First-principles data

[SevenNet-0 (machine-learned potential)] L12 Fe3Ni: energy of mixing from Ni and Fe in the Fm-3m structure = -60.40 meV/atom